{"compound": "C at the coincidence interface of Al(111) with Al2-terminated α-Al2O3(0001)", "system": "one solute per 0.83 nm² of interface, lattice-matched at 3:1 surface cells with a 30° twist, mismatch strain of 2.8% and 2.8% taken up by Al2O3", "method": "r2SCAN", "remark": "not checked against measurements; an idealized interface, with no sites tried inside the Al2O3; the interface's composition is only metastable; a lower, rearranged form isn't counted; the fracture surfaces are metastable; the conductor would break within itself first; the functionals rank two forms differently", "surface segregation energy of an interstitial solute from bulk Al onto the Al2O3 fracture surface (< 0 when bound) [eV]": -0.73}